DFT results

## ordered W0.75Mo0.25S2 (Pmm2, no. 25), Br_S center (site 2 of 4), 1 in 16
PW91 results
remark: doubtful: it includes the strain energy of another functional's geometry
substitution energy: 1.97 eV